DFT results

EAM (force field) predicts that MoAu3 (Fm-3m, no. 225) (remark: not the ground state; doubtful: the cell and its end members may not have kept one structure) has a mixing enthalpy (reference states: Mo and Au, both in space group Im-3m) of 178.4 meV/atom.